{"formula": "germanium", "case": "S–S defect pair (SGe–SGe), lowest formation energy configuration for each q", "xc": "HSE06", "defect relaxation volume in charge state +2 at EF = E_VBM [Å^3]": 4.7, "relaxation volume in charge state +2 with the Fermi level at the conduction band minimum [Å^3]": 20.9, "strain derivative of the defect formation energy, dE_f/dε, for biaxial tension in the (001) plane, q = +2, EF at the VBM [meV/%]": -28, "rate of change of the formation energy with uniaxial-stress tensile strain along [110], q = +2, Fermi energy at the valence band edge, lowest value over orientations [meV/%]": -75, "maximum strain derivative of the defect formation energy over orientations, uniaxial tension along [110], charge state +2, Fermi level at the VBM [meV/%]": 48}
{"formula": "non-crystalline In-Zn oxide of metal composition In:Zn = 1:5", "case": "O atom (bonded to 1 In and 3 Zn; 1.66 Å from the defect) at interstitial H (charge -1; as a hydroxyl; nearest metals Zn at 2.4 Å, Zn at 2.4 Å, Zn at 2.7 Å, Zn at 2.7 Å and Zn at 3.0 Å)", "xc": "HSE06 on r2SCAN geometries", "remark": "such values missed their lab check; a learned potential made the glass; it may ionize in a larger cell; metals trap two of the electrons, and in HSE06 such forms are almost never as stable as charge +1; includes a lasting rearrangement of the glass", "C_Q(¹⁷O) [MHz]": 2.10}
{"formula": "baddeleyite (zirconium dioxide)", "case": "Pd on the Zr site (PdZr), total magnetic moment 1 μB for q = +1 and 0 μB for q = 0", "xc": "r²SCAN", "remark": "the same atoms are lower as another defect; such values missed their lab check", "1D effective phonon energy ħΩ, charge +1, +1/0 CCD [meV]": 28, "ΔE_rel at q = 0, initial geometry q = +1 [eV]": 0.81, "electron–phonon coupling strength (Huang–Rhys factor) in charge state 0, from the geometry of charge state +1": 18, "1D effective phonon energy ħΩ, charge 0, +1/0 CCD [meV]": 35, "FWHM at 0 K of the luminescence from electron capture by a centre of charge +1 [eV]": 0.49}
{"formula": "monoclinic gallium(III) oxide", "case": "vacancy–S defect pair (VO–SO), lowest formation energy configuration for each q", "xc": "DD-r2SCAN", "remark": "not checked against measurements", "P_min (q = +2, EF at VBM), lowest principal value of the elastic dipole tensor Pij (P > 0 for expansion) [eV]": 12.0, "intermediate principal double-force moment of the defect (elastic dipole, positive = expansive), charge +2, Fermi level at the top of the valence band [eV]": 19.8, "largest principal value of the elastic dipole tensor in charge state +2 with the Fermi level at the VBM (positive for lattice expansion) [eV]": 28.3}
{"formula": "Ti2AlN", "sg": "P6_3/mmc", "case": "vacancy-mediated migration of Re, substitutional on the Al site, paired with V_Al", "xc": "r²SCAN", "remark": "this method missed its lab check; diffusion in real samples may be far faster", "equilibrium-vacancy diffusion activation energy with μ_Al set to bulk Al [eV]": 4.46}
{"formula": "reaction Ir(MeCp)* + O* → Ir(cyclo[C(CH2)CHCHCHCH])* + OH* on Ir(100)", "xc": "harmonic transition-state theory on RPBE//rev-vdW-DF2", "common logarithm of the rate constant of the forward reaction in s⁻¹ per site, at 200 °C and unit coverages": 1.7, "common logarithm of the rate constant of the forward reaction in s⁻¹ per site, at 300 °C and unit coverages": 3.5, "common logarithm of the rate constant of the forward reaction in s⁻¹ per site, at 400 °C and unit coverages": 4.9}
{"formula": "NH2/NH-terminated β-Si3N4(0001) (6.0 NH2 nm⁻², 6.0 NH nm⁻²)", "case": "loss peak (mostly the N-H stretch of weakly hydrogen-bonded NH bonded to two Si) in the infrared difference spectrum (after less before, reacting groups only, field normal to the surface, 20 cm-1 line width) of the step N-H* + HfBr4 → N-HfBr3* + HBr, cell area 1.5 nm²", "xc": "r2SCAN+rVV10", "remark": "such values missed their lab check in r2SCAN+rVV10; the product may have lower forms", "harmonic frequency [cm-1]": 3395}
{"formula": "reaction cyclo[C(CC)CHCHCHCH]* → CHCHCHCHCCC* on Mo(110) precovered with 10.7 O per nm²", "case": "surface cell area 1.12 nm²", "xc": "harmonic transition-state theory on rev-vdW-DF2", "remark": "this method missed its lab check on clean surfaces' barriers; the layer rearranges into a higher form than its reference, and a lower one may exist; the layer has a lower arrangement that the search missed; the barrier may be far too high, as the path may not begin at the reactant's lowest pose", "log10 of the forward rate constant in s⁻¹ at 200 °C": -1.3, "log10 of the forward rate constant in s⁻¹ at 300 °C": 1.3, "log10 of the forward rate constant in s⁻¹ at 400 °C": 3.1, "decadic logarithm of the backward rate coefficient in s⁻¹ at 300 °C": 5.5}
{"formula": "m-HfO2(001) on a-SiO2", "case": "O atom (bonded to 2 Si at 1.61 to 1.63 Å with an angle of 149°; 3.4 Å from the defect's centre; 1.4 Å into the amorphous SiO2 from the interface) at an O vacancy (charge 0; 4.6 Å into the amorphous SiO2 from the interface) in a stack", "xc": "PBEsol ΔSCF on HSE06 geometries", "remark": "atoms' shifts narrowly missed their lab check; one small model of the interface; includes this model's interface dipole", "O 1s CLS vs. the average BE in the defect-free m-HfO2 interior [eV]": 1.35, "O 1s core-level shift in the initial-state approximation, referenced to the average over interior sites of defect-free m-HfO2 [eV]": 0.05, "screening part of the O 1s XPS chemical shift, measured from the mean line position within the monoclinic HfO2 with the defect absent [eV]": 1.30}
{"formula": "hydroxylated (-111)-oriented monoclinic HfO2 surface with 2.3 × 10¹⁴ terminal and 2.3 × 10¹⁴ bridging OH per cm²", "case": "band of the O-H stretch of hydrogen-bonded OH bonded to Ga and Hf (one mode per cell) at the reacting site after the step O-H* + GaEt3 → O-GaEt2* + C2H6, cell area 1.3 nm²", "xc": "rev-vdW-DF2", "remark": "such values missed their lab check in r2SCAN+rVV10; the product may have lower forms", "harmonic frequency [cm-1]": 3596}
{"formula": "interstitial N atom in the vicinity of the SiO2/Si3N4 interface", "case": "z = 1.2 Å into a-SiO2 (z = 0 at interface 1), nearest bonded atoms 1 N at q = +3 and 3 Si at q = -3", "xc": "r²SCAN", "remark": "one site in one model; includes a wider rearrangement of the stack; the defect moves or rebonds away from this site; not converged with the cell's size; its depth differs with its charge; the same calculation in HSE06 missed its lab check", "U_eff (q = -2) [eV]": -1.48}
{"formula": "gaseous Ga(NEt2)3", "case": "name: tris(diethylamido)gallium", "xc": "binary-encounter-Bethe (BEB) theory on Hartree-Fock orbitals with an ωB97M-V threshold", "remark": "this method missed its lab check", "peak electron-impact TICS [Å²]": 41.0}
{"formula": "Ti–N bond scission by HF(aq) in the Ti(OH)3-NHTi(OH)3 cluster model of an oxidized Ti nitride surface", "case": "pathway with the entering group first bound to the metal, at 1 M etchant with 3 more explicit waters", "xc": "ωB97M-V/SMD//B3LYP-D4", "remark": "this method missed its lab check; rough, as its top isn't a saddle; the metal has fewer neighbors than in many solids, so may react far more easily than its film; the metal may hold too few waters; ωB97M-V's barriers on metals are below measured ones; forms with a further bridge, which can be much lower, were left out", "Δ‡G at 25 °C (greatest increase from the reactants or any preceding local minimum) [kJ mol⁻¹]": 25.4, "log10 of the pseudo-first-order Eyring rate constant per bond in s⁻¹ at 25 °C and 1 mol/L etchant": 8.3}
{"formula": "cubic boron nitride", "case": "H–Be defect pair (H_i–Be_B), charge -1, spin 1/2, about C3v symmetry, nucleus: Be with 1 H at 1.49 Å and 4 N at 1.64 to 1.68 Å, part of the defect, 1.49 Å from the atom with the most spin", "xc": "HSE06", "remark": "this charge is never the stable one", "smallest in absolute value of the three ⁹Be principal hyperfine couplings [MHz]": -0.40, "intermediate-magnitude principal ⁹Be hyperfine value [MHz]": 4.01, "principal hyperfine value of Be-9, largest in magnitude [MHz]": 4.01}
{"formula": "lone Sn ad-atom on Hf(0001)", "xc": "transition-state theory on PBEsol", "remark": "the same calculation in r2SCAN+rVV10 missed its lab check on barriers", "per-path rate constant for hopping in the lowest-barrier direction at 25 °C [s⁻¹]": 2.6e+09, "per-path rate constant for hopping in the lowest-barrier direction at 100 °C [s⁻¹]": 9.6e+09, "per-path rate constant for hopping in the lowest-barrier direction at 250 °C [s⁻¹]": 4.3e+10}
{"formula": "anatase TiO2 with 1 Y for Ti and 1 V for Ti in 16 formula units", "case": "lowest arrangement found, stress-free, space group P1", "xc": "r2SCAN+rVV10", "remark": "not checked against measurements", "mean titanium–ligand distance [Å]": 1.942, "effective coordination number (ECN) of titanium": 5.8, "mean vanadium–ligand distance [Å]": 1.795, "effective coordination number (ECN) of vanadium": 4.5, "mean yttrium–ligand distance [Å]": 2.189, "effective coordination number (ECN) of yttrium": 5.8}
{"formula": "H-covered Si(110) (one H on each first-layer Si) after incorporating 2.4 HCl units per nm² of surface", "case": "recoil ejection of SiHCl2 from the surface, SiHCl2 group with 1 Si–Si back-bond and its Si at 1.19 Å below the outermost atom, launched as a whole with 6.352 eV along the outward normal, 1.25 nm² surface cell, T = 0 K, single trajectory", "xc": "r2SCAN molecular dynamics", "off-normal angle of the SiHCl2(SiH2) trajectory as it gets clear of the surface [°]": 33, "parallel kinetic energy E∥ of SiHCl2(SiH2) on clearing the surface [eV]": 0.05, "rotational and vibrational kinetic energy of SiHCl2(SiH2) on leaving the surface [eV]": 0.41, "slab kinetic energy as SiHCl2(SiH2) clears the surface [eV]": 0.62, "largest slab-atom displacement at the moment the ejected SiHCl2(SiH2) comes clear [Å]": 0.95}
{"formula": "gaseous Ir(PF3)3", "case": "name: tris(trifluorophosphine)iridium", "xc": "G0W0@ωB97X-D3(BJ)//ωB97X-D3(BJ)", "remark": "not checked against measurements", "binding energy of occupied level 19, counted from the highest, with levels of like energy grouped [eV]": 22.9, "binding energy of occupied level 20, counted from the highest, with levels of like energy grouped [eV]": 38.5, "binding energy of occupied level 21, counted from the highest, with levels of like energy grouped [eV]": 40.0}
{"formula": "GeO2/Ge(001)", "case": "Ge atom (bonded to 4 O at 1.71 to 1.85 Å; 2.3 Å from the defect's centre; 3.3 Å into the amorphous GeO2 from the interface) at interstitial H (charge +1; 1.7 Å into the amorphous GeO2 from the interface) in a stack", "xc": "r2SCAN ΔSCF on HSE06 geometries", "remark": "atoms' shifts narrowly missed their lab check; one small model of the interface; includes this model's interface dipole", "Ge 2p BE shift (zero at the mean line inside defect-free Ge) [eV]": 2.93}
{"formula": "N on O's site in amorphous Ga-Zn oxide (Ga:Zn = 2:1)", "case": "Fermi level at the conduction band minimum, against ½N2 and ½O2", "xc": "r²SCAN", "remark": "a learned potential made the glass; not checked against measurements, and a related check on crystals missed", "standard deviation of the site-dependent formation energy for the charge state q = +1 [eV]": 0.34, "standard deviation of the site-dependent formation energy for the charge state q = -1 [eV]": 0.32}
{"formula": "H-covered InN(000-1)", "case": "reaction H* + H* → H2(g) (recombinative desorption) at two neighbouring top atoms (N-H and N-H), H on three top atoms in four, 1.30 nm² cell", "xc": "r2SCAN+rVV10", "remark": "this method missed its lab check on barriers; a spin crossing wasn't calculated", "forward activation energy [eV]": 4.86}
{"formula": "4H-SiC", "sg": "P63mc", "case": "interstitial Cr, 4H polytype, charge +1, 1 unpaired electron, no free-carrier scattering, 1e20 defects/cm³, averaged over directions", "xc": "HSE06 (partly with r2SCAN force constants) + T-matrix and Boltzmann transport", "remark": "the same calculation in r2SCAN missed its lab check on dopants that give free carriers; the defect's scattering is probably a little low; leaves out scattering by the defect's spin or reorientation", "reduction in lattice thermal conductivity at room temperature [%]": 49, "thermal resistivity increment ΔW (300 K) [m K/kW]": 2.0}
{"formula": "Si2Cl6* splitting into 2 SiCl3* on Si-terminated NiSi2(111) precovered with 7.8 Cl per nm²", "case": "surface cell area 1.15 nm²", "xc": "harmonic transition-state theory on optB88-vdW//rev-vdW-DF2", "remark": "the same calculation in rev-vdW-DF2 missed its lab check on clean surfaces' barriers; only an estimate, as no saddle converged; may be too fast, as any rise to the separated fragments isn't counted", "log10 of the forward rate constant in s⁻¹ at 200 °C": -17.4, "log10 of the forward rate constant in s⁻¹ at 300 °C": -11.8, "log10 of the forward rate constant in s⁻¹ at 400 °C": -7.9, "log10 γ (reaction probability per gas-phase collision with the surface, no blocking by the layer, 300 °C)": -24.7}
{"formula": "zinc-blende boron phosphide", "case": "Cr on the B site (CrB), charge -1, defect conc. 1E20 cm-3, w/o free-carrier scattering", "xc": "r2SCAN + T-matrix and Boltzmann transport", "remark": "this method missed its lab check on dopants that give free carriers", "mean rate of pure mass-difference scattering of phonons by defects at 1.5 THz [ns⁻¹]": 0.065, "mean rate of pure mass-difference scattering of phonons by defects at 2 THz [ns⁻¹]": 0.22, "mean rate of pure mass-difference scattering of phonons by defects at 3 THz [ns⁻¹]": 1.4, "mean rate of pure mass-difference scattering of phonons by defects at 4 THz [ns⁻¹]": 6.8, "mean rate of pure mass-difference scattering of phonons by defects at 6 THz [ns⁻¹]": 130, "mean rate of pure mass-difference scattering of phonons by defects at 8 THz [ns⁻¹]": 82}